compound, system, functional, average distance between the defect Be atom and 3 neighboring O atoms [angstrom]
monoclinic Ga₂O₃, "substitutional Sn impurity at the Ga site neighboring a substitutional Be impurity at the Ga site, charge 0, at a 4-fold site of Ga and a 6-fold site of Ga, Cs symmetry", RPBE at r2SCAN's lattice, 1.643